| Crystal | Space group | Case | Theory | Remark | Result |
|---|---|---|---|---|---|
| CrGeON | Pmc21 | - | r2SCAN and HSE06 | - | strongest IR peak position 682 cm⁻¹; absolute infrared intensity of the most intense band 718 km/mol; total infrared intensity 2824 km/mol; maximum polar-mode LO frequency ω_LO 918 cm⁻¹ |
| MgMnO12P4 | C2/c | - | r2SCAN+U | without LO-TO splitting | highest Γ-point phonon frequency 1336 cm⁻¹ |
| AsCdGeP | I212121 | - | HSE06+SOC | - | Seebeck coefficient S_a of the undoped material at 600 K -589 uV/K; Seebeck coefficient S_a of the undoped material at 900 K -389 uV/K; Seebeck tensor component S_bb at 600 K without doping -626 uV/K; Seebeck tensor component S_bb at 900 K without doping -408 uV/K; S_c (undoped, 600 K) -573 uV/K; S_c (undoped, 900 K) -395 uV/K |
| cesium magnesium phosphate | P21/c | - | DFT (r2SCAN) | - | α_e 4.51; E_b (electron polaron) 152 meV; electron polaron mass 1.4 m_0; hole Fröhlich parameter α_h 17.6; averaged LO-phonon energy E_LO 32 meV |
| aluminum tetraoxycarbide | Cmc21 | - | DFT (r2SCAN) | - | strongest IR peak position 661 cm⁻¹; absolute infrared intensity of the most intense band 1082 km/mol; total infrared intensity 6956 km/mol; maximum polar-mode LO frequency ω_LO 954 cm⁻¹ |
| CoCr2S3Se | Imm2 | at 300 kelvin | DFT (r2SCAN) | - | ω at 50% κ_ph accumulation (100 nm grains) 79 cm⁻¹; ω at 90% κ_ph accumulation (100 nm grains) 163 cm⁻¹ |
| Co2FeS4 | Fd-3m | at 300 kelvin | DFT (r2SCAN) | - | percentage ratio of third-order to harmonic forces under classical thermal sampling 19; percentage contribution of four-phonon processes to the scattering of heat-carrying phonons 5; percentage of κ_lat carried by phonon coherences 2 |
| AgScTe2 | P-3m1 | at 300 K | r2SCAN+rVV10 | - | a-axis κ_ph within one 100 nm crystallite 0.91 W/mK; grain-interior phonon thermal conductivity parallel to b at 100 nm grain size 0.91 W/mK; grain-interior phonon thermal conductivity parallel to c at 100 nm grain size 0.64 W/mK |
| AlAs3In2 | I-4m2 | - | DFT (r2SCAN) | - | powder d_eff 69.9 pm/V; largest nonlinear optical coefficient d with fundamental and second harmonic polarised in the same direction 95.6 pm/V; Miller's delta 0.080 pm/V |
| MgO6Ru2 | P321 | at 600 kelvin | DFT (r2SCAN) | - | lattice thermal conductivity κ_L 7.9 W/mK; k_L (no isotope scattering) 8.0 W/mK; lattice thermal conductivity including grain-boundary scattering (100 nm grains) 5.4 W/mK; phonon thermal diffusivity D_ph 2.1 mm²/s; C_V per unit volume 3.75 MJ/(m³ K); heat-capacity-weighted relative anharmonic linewidth (% of phonon frequency) 2.3 |
| CeCuGe | P63/mmc | - | DFT (r2SCAN) | - | wavenumber shift per unit pressure of the highest-lying mode 4.9 cm-1/GPa; Grueneisen coefficient of the highest-lying vibrational mode 1.76; lowest Grüneisen parameter among modes from 50 cm-1 upward -2.5; elastic bulk modulus 78 GPa |
| AuGe4Ni2 | R-3m | - | DFT (r2SCAN) | - | median phonon energy weighted by contribution to the resistivity at 77 K 10 meV |